Calculated properties

Calculations on hexagonal Hf₂Ti₂Nb₂CdB₁₀O₂ [#187] with r²SCAN yield a formation enthalpy of -1.26 eV/atom. Calculations on rhombohedral Ta₁₂Nb₁₂In₇C₁₂ [#160] with r²SCAN yield a formation enthalpy of -0.57 eV/atom. With r²SCAN, we obtain for monoclinic MgIn₁₄RuO₂₄ [#5] a formation enthalpy of -1.82 eV/atom. Calculations on Mo2NiPt3 [Pmmm] with r²SCAN yield a formation enthalpy of -0.29 eV/atom. With rev-vdW-DF2, we obtain for orthorhombic CaIrSn₂ [#63] a formation enthalpy of -0.48 eV/atom. Calculations on monoclinic LiCuTa₂S₄ [#11] with r²SCAN yield a formation enthalpy of -1.16 eV/atom. Calculations on Nb8NiBeSi2 [P422] with r²SCAN yield a formation enthalpy of -0.44 eV/atom. Calculations on monoclinic LaYO₂(O₂) [#11] with r2SCAN+rVV10 yield a formation enthalpy of -3.16 eV/atom. Calculations on titanite-type CaAlTaO₅ with HSE yield a formation enthalpy of -3.16 eV/atom. Calculations on triclinic Al₃₁Sn₂Sb₁₅As₁₆ [#1] with HSEsol yield a formation enthalpy of -0.39 eV/atom. Calculations on tetragonal SrPbF₄ [#123] with r2SCAN+rVV10 yield a formation enthalpy of -3.43 eV/atom. With HSE, we obtain for rhombohedral K₃Cu₃As₂S₆ [#155] a formation enthalpy of -0.58 eV/atom. Calculations on monoclinic Na₂Li₂ZnTeO₆ [#12] with r²SCAN yield a formation enthalpy of -1.75 eV/atom. Calculations on orthorhombic CsThCuPo₃ [#63] with r2SCAN+rVV10 yield a formation enthalpy of -0.91 eV/atom. Calculations on Co3NiSi4 [P21] with r²SCAN yield a formation enthalpy of -0.47 eV/atom. With GGA-PBEsol, we obtain for tetragonal BaLaAlTiO₆ [#100] a formation enthalpy of -3.28 eV/atom. Calculations on Ti2Ta5Mo2Hg2B16 [R-3m] with r²SCAN yield a formation enthalpy of -0.68 eV/atom. With r²SCAN, we obtain for orthorhombic Sc₂TeS₂ [#71] a formation enthalpy of -1.93 eV/atom. With r²SCAN, we obtain for orthorhombic HfZrBeGe₃Se [#63] a formation enthalpy of -0.47 eV/atom. Calculations on monoclinic SrBi₄ZnO₁₂ [#11] with r2SCAN+rVV10 yield a formation enthalpy of -1.28 eV/atom. Calculations on Nd7VO4Se8 [Pbam] with r²SCAN yield a formation enthalpy of -2.62 eV/atom. With r²SCAN, we obtain for NiAl6TiO12 [P-1] a formation enthalpy of -3.06 eV/atom. Calculations on monoclinic Mg₃IrW₄O₁₆ [#13] with r2SCAN+U yield a formation enthalpy of -2.31 eV/atom. Calculations on tetragonal Cd₃Te₂Br₂ [#115] with r2SCAN+rVV10 yield a formation enthalpy of -0.69 eV/atom.